DFT results

With hybrid DFT (HSE06), we obtain for interstitial Cr in rutile TiO2 [P42/mnm] (with the pure elements as reservoirs) (remark: a lower state may be missing; a hybrid suits this metal reservoir poorly; not checked against measurements) a formation energy ΔEf with the Fermi level at the center of the bandgap of -4.06 eV, a favoured charge state with the Fermi energy at the middle of the band gap of 3 e, a charge-state +4 formation energy (EF at the VB maximum) of -10.40 eV, a charge-state +3 formation energy (EF at the VB maximum) of -9.17 eV, a charge-state +1 formation energy (EF at the VB maximum) of -2.68 eV and a charge-state 0 formation energy (EF at the VB maximum) of 0.61 eV. Calculations on the Ta_i defect in bixbyite Dy2O3 (each chemical potential set to the energy per atom of the pure element) with r2SCAN with HSE06 band edges (remark: a lower state may be missing; an unsure finite-size correction; the guest's 4f shell is frozen; not checked against measurements) yield a formation energy ΔEf with the Fermi level at the center of the bandgap of 2.27 eV and a favoured charge state with the Fermi energy at the middle of the band gap of 5 e.